First-principles data

[PBE0@PBE] KLiZnS2 [I-4m2], (100) surface, 3.9 Å film: calculated band gap = 4.4 eV
[MACE-MPA-0 (machine-learned potential)] wurtzite gallium mononitride, Ga-site In (In_Ga), substituted fraction x = 1/18: substitution energy = 1.4 eV
[PBEsol] Zn5MgO6 [No. 156], O-site Cl (Cl_O) (site 2 of 6), substituted fraction x = 1/18: calculated widest gap near the Fermi level = 0.724 eV, calculated gap between filled and empty levels = 0.000 eV
[HSE06] InSc2YN4 [No. 139]: calculated widest gap near the Fermi level = 1.650 eV, calculated gap between filled and empty levels = 1.650 eV
[RPBE] hexagonal-diamond Ge [P63/mmc], (11-20) surface, 4.1 Å film, hydrogen-capped: ionization potential = 5.2 eV
[PBE] cubic K2PtBr6 [Fm-3m], (111) surface, 17.3 Å film: ionization potential = 6.2 eV
[LDA] GeSb2S4 [No. 160], Sb-site Pb (Pb_Sb) (site 1 of 2), substituted fraction x = 1/8: substitution energy = -0.5 eV
[r2SCAN] HfZrTi2O8 [Imm2], (010) surface, 10.1 Å film: electron affinity = 5.3 eV
[PBE] B27 titanium monosilicide: formation energy = -0.8 eV per atom [measured: formation enthalpy = -159 kJ/mol, or -0.824 eV/atom]
[PBEsol] CdAs, thin film exposing the (010) face, t ≈ 8 Å, outermost As atoms replaced with Sb: ionization potential = 4.4 eV
[PW91] β-ZrSi [Cmcm]: density of states within about 0.4 eV of the Fermi level = 0.351 states/eV per atom
[PBEsol] Rb2S3 (dirubidium trisulfide) [No. 36], (100) facet, film 7.4 angstroms in thickness: electron affinity = 2.8 eV